First-principles data

[r2SCAN ΔSCF] diamond-cubic germanium, C_Ge-Si_Ge, at the measured lattice, charge 0, atom: C with 1 Si at 1.98 Å and 3 Ge at 2.12 Å, part of the defect (remark: such values missed their lab check; one k-point can split like atoms by about 0.3 eV): C 1s core-level shift with respect to C_Ge in the 0 charge state = -0.01 eV, C 1s initial-state CLS vs. C_Ge (q = 0) = -0.08 eV, final-state contribution to the C 1s core-level shift relative to C on the Ge site in charge state 0 = 0.07 eV
[HSE06 ΔSCF on r2SCAN+rVV10 geometries] α-quartz SiO2(0001) with 9.7 geminal silanols per nm², C atom (bonded to 3 H and C; one of 2 alike) of intact adsorbed AlMe2(OiPr), coverage 0.70 per nm² (remark: not checked against measurements): chemical shift of the C 1s binding energy against C with 3 H and one C as neighbours in the free AlMe2(OiPr) molecule = -0.46 eV
[RPBE ΔSCF on r2SCAN+rVV10 geometries] uncovered (110) face of tungsten, C atom (bonded to H, N and C, and to W of the surface; one of 2 alike) of intact adsorbed imidazole, surface coverage 0.88 nm⁻² (remark: not checked against measurements): core-level C 1s binding-energy shift (relative to C bonded to H, C and N in gaseous imidazole, 1.37 and 1.37 Å from its heavy neighbours, after adding the adsorbate-free surface's work function) = -1.38 eV
[r2SCAN ΔSCF on r2SCAN+rVV10 geometries] Si(100)-(2×1), with one H on each dimer atom, C atom (in C6H10; bonded to 2 H and 2 C; one of 2 alike) of reacted 3-hexyne (inserted into a surface Si-Si bond), coverage 0.85 per nm² (remark: not checked against measurements; other products may be lower): core-level C 1s binding-energy shift (relative to C bonded to 2 H and 2 C in gaseous hexyne) = -1.78 eV, initial-state part of the C 1s shift (relative to C bonded to 2 H and 2 C in gaseous hexyne) = 0.02 eV, final-state (screening) part of the C 1s shift (relative to C bonded to 2 H and 2 C in gaseous hexyne) = -1.80 eV
[PBEsol ΔSCF on r2SCAN+rVV10 geometries] Mo(110), with half a layer of O in threefold hollows (2×1), C atom (bonded to H, O and C, and to 2 Mo of the surface) of intact adsorbed butanal, coverage 0.89 per nm² (remark: not checked against measurements): core-level C 1s binding-energy shift (relative to C bonded to H, O and C in gaseous butanal, after adding the adsorbate-free surface's work function) = -3.39 eV
[r2SCAN ΔSCF on r2SCAN+rVV10 geometries] OH-terminated m-ZrO2(-111) (4.5 bridging OH nm⁻²), C atom (bonded to 2 C and O) of intact adsorbed hexafluoroacetylacetone (enol), surface coverage 0.75 nm⁻² (remark: not checked against measurements; at best metastable, as a reacted form is lower; a bond of the surface opens): BE(C 1s) minus that of C bonded to O and 2 C in H(hfac) gas with non-H neighbors at 1.23, 1.43 and 1.54 Å = -2.52 eV, initial-state part of the C 1s shift (relative to C bonded to O and 2 C in gaseous Hhfac, 1.23, 1.43 and 1.54 Å from its heavy neighbours) = -1.24 eV, final-state (screening) part of the C 1s shift (relative to C bonded to O and 2 C in gaseous Hhfac, 1.23, 1.43 and 1.54 Å from its heavy neighbours) = -1.28 eV
[PBEsol ΔSCF on r2SCAN+rVV10 geometries] Ru(0001), with a full layer of H in fcc hollows, C atom (bonded to H, C and N; one of 2 alike) of intact adsorbed 1,3-dimethylimidazol-2-ylidene, coverage 0.99 per nm² (remark: not checked against measurements; at best metastable, as a reacted form is lower; the hole is probably overscreened in this small cell; a charge-transfer final state, so the main line may lie higher): core-level C 1s binding-energy shift (relative to C bonded to H, C and N in gaseous IMe, after adding the adsorbate-free surface's work function) = 0.00 eV
[PBEsol ΔSCF on r2SCAN+rVV10 geometries] uncovered (0001) face of cobalt, C atom (in C8H10O2Ru; bonded to 3 H and C; one of 2 alike) of the adsorbed product of the step Ru(dmbd)(CO)3 → Ru(dmbd)(CO)2* + CO* (dmbd = 2,3-dimethylbutadiene), surface coverage 1.19 nm⁻² (remark: not checked against measurements; the product may have lower forms): core-level C 1s binding-energy shift (relative to C bonded to 3 H and C in gaseous Ru(dmbd)(CO)3, after adding the adsorbate-free surface's work function) = -1.41 eV
[PBEsol ΔSCF on r2SCAN+rVV10 geometries] hydroxylated monoclinic HfO2(-111), with 2.3 terminal OH and 2.3 bridging OH per nm², C atom (bonded to 3 H and N; one of 8 alike) of intact adsorbed Zr(NMe2)4, coverage 0.76 per nm² (remark: not checked against measurements; at best metastable, as a reacted form is lower): ΔBE(C 1s) relative to C bound to 3 H and N in Zr(NMe2)4(g) = -0.74 eV
[HSE06 ΔSCF on r2SCAN+rVV10 geometries] hydroxylated anatase TiO2(001) surface (4.7 terminal OH/nm²), C atom (bonded to 3 H and C; 2.1 Å above the adsorbate-free surface's top heavy atom) of intact adsorbed iPrOH, surface coverage 0.78 nm⁻² (remark: not checked against measurements; the real surface's full reconstruction is left out): core-level C 1s binding-energy shift (relative to C bonded to 3 H and C in gaseous iPrOH) = -0.01 eV
[PBEsol ΔSCF on r2SCAN+rVV10 geometries] pristine NiSi(010) in the Pnma setting with b as the smallest lattice parameter, C atom (bonded to H and 2 C, and to Ni of the surface) of intact adsorbed hexafluoroacetylacetone (enol), surface coverage 0.89 nm⁻² (remark: not checked against measurements; the thin slab distorts; the surface is metastable, as it has a lower form): core-level C 1s binding-energy shift (relative to C bonded to H and 2 C in gaseous Hhfac, after adding the adsorbate-free surface's work function) = -2.28 eV
[HSE06 ΔSCF on r2SCAN+rVV10 geometries] bare α-Al2O3(0001), C atom (in C4H12NSi; bonded to 3 H and C; one of 2 alike) of reacted SiH3(NEt2) (split into C4H12NSi (on Al and O) and H (on Al)), coverage 0.73 per nm² (remark: not checked against measurements; other products may be lower): core-level C 1s binding-energy shift (relative to C bonded to 3 H and C in gaseous SiH3(NEt2)) = -0.47 eV
[r2SCAN ΔSCF on r2SCAN+rVV10 geometries] (2×2)-O_fcc/Ir(111) at θ_O = 0.25, C atom (in C10H10Co2O4; bonded to O and Co, and to Ir of the surface) of reacted dicobalt hexacarbonyl tert-butylacetylene (split into C10H10Co2O4 (on Ir), CO (on Ir and O) and CO2 (with O from the slab, with no bond to the surface)), surface coverage 0.98 nm⁻² (remark: not checked against measurements; other products may be lower): core-level C 1s binding-energy shift (relative to C bonded to O and Co in gaseous CCTBA, after adding the adsorbate-free surface's work function) = -1.85 eV, initial-state part of the C 1s shift (relative to C bonded to O and Co in gaseous CCTBA, after adding the adsorbate-free surface's work function) = 0.97 eV, final-state (screening) part of the C 1s shift (relative to C bonded to O and Co in gaseous CCTBA, after adding the adsorbate-free surface's work function) = -2.82 eV
[PBEsol ΔSCF on r2SCAN geometries] 4H-carborundum in P63mc, hexagonal, P_Si-V_C, 4H polytype, charge +1, on the C site with 4 Si at 1.88 to 1.90 Å and the Si site with 4 C at 1.89 to 1.90 Å, atom: C with 1 P at 1.86 Å and 3 Si at 1.88 to 1.90 Å, 1.9 Å from the defect (remark: such values missed their lab check): C 1s BE shift referenced to the same crystallographic site in the pristine host = 0.71 eV, C 1s binding energy minus its site-averaged value in the defect-free lattice = 0.73 eV
[PBEsol ΔSCF on HSE06 geometries] Al2O3 on 4H-SiC(0001), C atom (bonded to 3 Si at 1.87 to 1.90 Å and 1 Al at 1.99 Å; 3.0 Å from the defect's centre; 0.8 Å into the 4H-SiC from the interface at the C face (000-1) of 4H-SiC) at a C dangling bond (backed by three Si) (charge 0; spin moment 1 μB; 1.1 Å into the 4H-SiC from the interface at the C face (000-1) of 4H-SiC) in a stack (remark: atoms' shifts narrowly missed their lab check; one small model of the interface; the mean of any spin-split line): ΔEB(C 1s) relative to the mean EB inside the 4H-SiC without the defect = 0.06 eV
[PBEsol ΔSCF on r2SCAN+rVV10 geometries] clean β-Si3N4(0001) surface, C atom (in C4H11NSi; bonded to 3 H and Si) of reacted SiMe3(NMe2) (split into C4H11NSi (on N and Si), H (on N) and CH3 (on Si)), surface coverage 0.67 nm⁻² (remark: not checked against measurements; the surface is metastable, as it has a lower form; other products may be lower): XPS chemical shift of C 1s with respect to C bonded to 3 H and one Si in gaseous (dimethylamino)trimethylsilane = 0.62 eV
[HSE06 ΔSCF on r2SCAN+rVV10 geometries] Si0.5Ge0.5(100)-(2×1):H with one H per dimer atom, C atom (in C12H15Ru; bonded to H and 2 C; one of 3 alike) of reacted (benzene)(1,3-cyclohexadiene)ruthenium (turned into C12H15Ru (with H from the slab, on Si)), surface coverage 0.82 nm⁻² (remark: not checked against measurements; one random arrangement of the alloy; other products may be lower; less sure, as electrons probably drifted into a level that the hole pulls down): core-level C 1s binding-energy shift (relative to C bonded to H, 2 C and Ru in gaseous Ru(C6H6)(chd), 1.41, 1.42 and 2.24 Å from its heavy neighbours) = -0.80 eV
[HSE06 ΔSCF on r2SCAN+rVV10 geometries] bare non-crystalline InGaZnO4, C atom (bonded to H, 2 C and Pt, and to Zn of the surface) of intact adsorbed Pt(MeCp)Me3, surface coverage 0.86 nm⁻² (remark: not checked against measurements; one small patch, and a learned potential made the glass): core-level C 1s binding-energy shift (relative to C bonded to H, 2 C and Pt in gaseous Pt(MeCp)Me3, 1.41, 1.43 and 2.33 Å from its heavy neighbours) = 0.57 eV
[PBEsol ΔSCF on HSE06 geometries] 4H-SiC with a nitrided SiO2 dielectric on its polar faces, C atom (bonded to 1 H at 1.09 Å and 3 Si at 2.00 to 2.02 Å; 3.0 Å from the defect's centre; 0.5 Å into the amorphous SiO2 from the interface at the Si face (0001) of 4H-SiC) at an O vacancy (charge 0; 2.0 Å into the amorphous SiO2 from the interface at the Si face (0001) of 4H-SiC) in a stack (remark: atoms' shifts narrowly missed their lab check; one small model of the interface): C 1s CLS vs. the same atom with the defect absent = 0.12 eV, C 1s initial-state shift referenced to the same atom without the defect = 0.16 eV, C 1s ΔBE, final-state part (with defect minus without, same atom) = -0.04 eV
[RPBE ΔSCF on r2SCAN+rVV10 geometries] bare Cu(111), C atom (in C3H7Cl2Si; bonded to 2 H, C and Si) of reacted Si(nPr)Cl3 (split into C3H7Cl2Si (on Cu) and Cl (on Cu)), coverage 1.14 per nm² (remark: not checked against measurements; other products may be lower): core-level C 1s binding-energy shift (relative to C bonded to 2 H, C and Si in gaseous Si(nPr)Cl3, after adding the adsorbate-free surface's work function) = -2.03 eV